Ag1 O15 V6 (space group P1̄, No. 2) by r²SCAN+U → computed band gap E_g 0.00 eV
Al1 B2 Ru5 Zr2 (space group P4/mbm, No. 127) by r2SCAN meta-GGA → bare plasma frequency ω_pl 3.47 eV, root mean square (RMS) electron velocity on the Fermi surface 3.34 ×10⁵ m/s, figure of merit ρ_0λ 15.8 ×10⁻¹⁶ Ω m², plasma frequency along the direction where it is lowest 2.60 eV, maximum plasma energy ħω_p 4.76 eV, ρ × λ (best axis) 9.59 ×10⁻¹⁶ Ω m²
Fr2 Nb2 O7 Sr1 (space group C2/m, No. 12) by r²SCAN shifted to the HSE06 gap → refractive index nearly perpendicular to (100) at a wavelength of 589 nm 2.08, n (E ∥ b, λ = 589 nm) 2.10, refractive index at 5° from [001] at a wavelength of 589 nm 2.16
Ca1 La4 S5 (space group I4/m, No. 87) by r²SCAN+rVV10 (remark: metallic, and in good metals electrons carry most of the heat) → B/G 1.88, longitudinal sound velocity 5.27 km s⁻¹, transverse elastic wave velocity v_t 2.94 km s⁻¹, Debye-averaged speed of sound 3.27 km s⁻¹, T_D 334 K, minimum phonon thermal conductivity 0.73 W/mK